ωB97M-V//ωB97X-D3(BJ) predicts that gaseous CrBr2 (name: chromium dibromide) has a Cr 3d character of the excess-electron orbital in the relaxed anion of 64 %, a Cr 4s character of the excess-electron orbital in the relaxed anion of 33 % and a root-mean-square radius of the excess electron's orbital at the optimized anion geometry of 1.4 Å.

RPBE//r2SCAN+rVV10 predicts that the removal of one surface atom as ZnBr2(g) on amorphous InGaZnO₄ with 6.0 HBr nm⁻² adsorbed on the clean surface (1.16 nm^2 surface supercell) (remark: not checked against measurements; a rebuilt layer, which a real surface needn't reach; an upper bound; one patch of a glass that a learned potential made) has a ΔE_removal at the most favorable site found, with any ligands drawn from the surface of 0.49 eV.

ωB97M-V//ωB97X-D3(BJ) gives dissociative ionization of gaseous Mo(CO)(PF₃) by electron impact to give Mo(PF₃) + CO⁺ + 2 e⁻ (remark: not checked against measurements; a ground state's spin is unsure) a 0 K thermochemical limit for the reaction of 15.90 eV.

r2SCAN+rVV10 gives a shorted ferroelectric capacitor with P4mm BaTiO₃(001) meeting the terminal Ru plane of RuAl(001) at both interfaces (16 cation planes thick, ending in TiO2 below and BaO above, CsCl-type RuAl strained to fit the film, abrupt single-domain model, polarized away from the top interface) (remark: not checked against measurements; the electrode is strained by up to 5.9%; carriers spilled into the film in r2SCAN+rVV10, so barriers and fields reflect a pinned band edge, not the interface) an electric field in the film perpendicular to the interfaces (positive in the polarisation direction) of 0.2 MV/cm.

HSE06 ΔSCF on r2SCAN+rVV10 geometries gives a C atom (in C4F6; bonded to 2 F and C, and to O of the surface) of reacted hexafluorobutadiene (inserted into a surface Si-O bond) on dehydrated a-SiO₂ surface carrying free OH groups (1.4 per nm²) alongside strained, exposed Si atoms (adsorbed at an areal density of 0.69/nm²) (remark: its lab check passed, but had no case like this; one small patch, and a learned potential made the glass; the surface is metastable, as it has a lower form; other products may be lower) a C 1s BE (vs. E_vac of the adsorbate-free surface, one-point calibration to experiment) of 297.57 eV.

r2SCAN gives an In atom (bonded to 5 O and 1 H; to 5 O without the defect; 2.16 Å from the defect) at interstitial H (charge -1; as H on metal; nearest metals In at 1.9 Å, In at 2.0 Å, In at 2.2 Å, In at 3.2 Å and Zn at 3.3 Å) in amorphous In-Zn-O with In:Zn = 5:1 (remark: not checked against measurements; a learned potential made the glass; usually not the lowest form at this charge; without the cell's charged background, about 0.2 eV higher per unit of positive charge; with the core hole its sign may differ) an initial-state In 1s core-level shift (CLS) from the mean In binding energy in the defect-free film of 0.28 eV and an initial-state contribution to the In 1s binding energy shift, referenced to the same atom with no defect present of 0.12 eV.

RPBE//rev-vdW-DF2 predicts that the reaction AlH(CH₃)₂I* + ScI₂* → AlH(CH₃)I* + Sc(CH₃)I₂* on the Al/Sc-terminated Al₃Sc(111) surface (remark: close to its periodic image, so may depend on the cell's size; only an estimate, as no saddle converged) has a barrier height from the separately adsorbed reactants of 0.50 eV.

r2SCAN+rVV10 gives GeH₄ on the clean rutile SnO₂(110) surface (associative (non-dissociative) adsorption at 0.78 nm⁻²) (remark: at best metastable, as a reacted form is lower in r2SCAN+rVV10) a net Bader charge of the adsorbate of 0.12 e and a vacuum level shift ΔE_vac due to adsorption of -0.63 eV.

r2SCAN + SOC predicts that TaMo2B2 (P4/mbm) (r2SCAN structure) has an areal ballistic conductance for transport normal to the (001) plane of 0.550 ×10¹⁵ S/m², an areal ballistic conductance for transport normal to the (100) plane of 0.668 ×10¹⁵ S/m², an areal ballistic conductance for transport normal to the (110) plane of 0.628 ×10¹⁵ S/m², an areal ballistic conductance for transport normal to the (101) plane of 0.583 ×10¹⁵ S/m² and an areal ballistic conductance for transport normal to the (111) plane of 0.601 ×10¹⁵ S/m².

PBEsol gives P42/nmc ZrO₂ containing 6.25 cation% Sc, compensating O vacancies on 1.56% and further uncompensated O vacancies on 3.12% of the O sites (unstressed, disorder represented by a single Zr₃₀Sc₂O₆₁ quasirandom cell) (remark: not checked against measurements) a shortest lattice parameter of the pseudocubic cell of 5.061 Å, a second-longest pseudocubic lattice parameter of 5.062 Å and a longest pseudocubic lattice parameter of 5.148 Å.

r2SCAN predicts that an O atom (bonded to 2 In and 1 Ga at 1.85 to 2.15 Å) in amorphous indium gallium zinc oxide with an atomic ratio of In:Ga:Zn = 1:1:2 (non-defective cell, melt-quench realization 2) (remark: such values missed their lab check; a learned potential made the glass) has a ¹⁷O quadrupolar coupling constant C_Q of 4.31 MHz and a quadrupolar asymmetry parameter ηQ of 0.63.

harmonic transition-state theory on r2SCAN+rVV10//rev-vdW-DF2 predicts that CHCC* dissociation to CH* + C2* on RuAl(100)-Al (remark: the same calculation in rev-vdW-DF2 missed its lab check on barriers) has a log10(k1/s⁻¹), forward step, T = 200 °C of -5.9, a log10(k1/s⁻¹), forward step, T = 300 °C of -2.6, a log10(k1/s⁻¹), forward step, T = 400 °C of -0.2 and a log10 of the reverse rate constant in s⁻¹ at 300 °C, per site at unit coverages of 2.5.